Simulation summary

solid Li4Na4(OtBu)8, crystal type: molecular, space group: P21, formula units per primitive cell: 4
functional: rev-vdW-DF2
⟨Li–O⟩: 1.885 Å
⟨Na–O⟩: 2.422 Å
mean bridged Li-Li distance: 2.441 Å
mean bridged Li-Na distance: 2.784 Å
mean bridged Na-Na distance: 3.262 Å
intermolecular d<sub>min</sub>(H···H): 2.14 Å

thermal Rh ALD on Rh(211) with (ethylcyclopentadienyl)(1,5-cyclooctadiene)rhodium(I) as the precursor and O<sub>2</sub> as the co-reactant, doses: 10 Pa for 2 s then 100 Pa for 10 s, with 5 s purges, cod: 1,5-cyclooctadiene
functional: a mean-field microkinetic model on RPBE//rev-vdW-DF2 (worse than guessing on published processes)
remark: this model missed its lab check; depends on steps whose barriers are unknown; every site acts as a step edge in the model; the precursor already loosens a ligand as it lands; the model has no sink for the precursor's carbon, so any that stays limits growth; crowding rests on a rough rule; saturation is unsure, as dense layers rebuild the surface; no growth of Rh; that may be false, as this functional puts deposition too far uphill
net number of Rh atoms deposited per unit area per cycle at 100 °C: 0.00 atoms/nm²

GaN (space group P63mc), ordered alloy with Sc on 1 of 6 Ga sites, wurtzite structure, neutral Ga5ScN6 cell of symmetry P31m, in shear on (10-10) along [-12-10], other stresses relaxed
functional: DFT-PBEsol
remark: not checked against measurements; earlier instabilities weren't tested
theoretical strength in shear τ<sub>th</sub> (first local maximum of the Cauchy stress): 13.4 GPa
engineering shear strain at peak shear stress: 24.5 %
change in ideal shear strength relative to the pure host: -30.1 %

Hf<sub>0.5</sub>Zr<sub>0.5</sub>O<sub>2</sub> (polar orthorhombic, No. 29) doped with Mg and Nb on 6.25% and 12.5% of the cation sites respectively, fully relaxed, single Hf<sub>13</sub>Zr<sub>13</sub>Nb<sub>4</sub>Mg<sub>2</sub>O<sub>64</sub> SQS
functional: DFT-r2SCAN
mean strain-clamped static permittivity, electronic plus ionic: 25.9
ε<sub>a</sub> at fixed strain (static, long axis): 22.2
constant-strain static dielectric constant, b-axis component: 27.9
ε<sub>cc</sub>(0) at fixed strain, c being the polar axis: 27.6

amorphous oxide of In and Ga in the atomic ratio 2:1, Ga atom (with a share of the trapped electrons; neighbours O at 1.93, 1.94, 2.02 and 2.04 Å; nearest metal In at 2.80 Å; 3.29 Å from the defect) at interstitial H (charge -1; as a hydroxyl; nearest metals Ga at 2.5 Å, In at 2.7 Å, In at 2.8 Å, In at 3.0 Å and In at 3.1 Å)
functional: LAK ΔSCF on r2SCAN geometries
remark: not checked against measurements; a learned potential made the glass; it may ionize in a larger cell; metals trap two of the electrons, and in HSE06 such forms are almost never as stable as charge +1; includes a lasting rearrangement of the glass; without the cell's charged background, about 0.2 eV higher per unit of positive charge
E<sub>B</sub>(Ga 2p) − ⟨E<sub>B</sub>(Ga 2p, defect-free film)⟩: -0.61 eV

single Mn atom inserted into an amorphous SiN:H network with 20 at.% H, +1 charge state, Fermi level at the middle of the gap, averaged over supercells using the most stable site in each
functional: r2SCAN+rVV10 on r2SCAN geometries
remark: not checked against measurements; the glass is a bond-switching model; charge or spin leaves the guest in some cells; the guest binds to a flaw of the glass in some cells
insertion energy relative to bulk Mn: 1.19 eV
solution energy relative to an isolated Mn atom: -2.27 eV

4H-SiC (space group P63mc), interstitial Ir, 4H polytype, charge +2, spin 1/2, about Cs symmetry, nucleus: Si with 4 C at 1.77 to 2.05 Å and 1 Ir at 2.20 Å, 2.2 Å from the atom with the most spin, mean of 2 alike
functional: DFT-HSE06
remark: this charge is never the stable one; sensitive to the k-mesh; the isotropic part lacks core polarization
²⁹Si isotropic hyperfine coupling constant: -0.10 MHz
anisotropic ²⁹Si hyperfine constant b (A∥ = a + 2b): -6.80 MHz

the reaction N2H4* → 2 NH2* on Mo(110) precovered with 4.5 N(CH3)2 per nm², 1.12 nm² cell
functional: r2SCAN+rVV10//rev-vdW-DF2
remark: the same calculation in rev-vdW-DF2 missed its lab check on clean surfaces' barriers; the barrier may be too high, as the path starts above the reactants' lowest state; the layer rearranges into a higher form than its reference, and a lower one may exist; any barrier to entering the layer is left out
apparent activation energy relative to the gas-phase reactant: 0.13 eV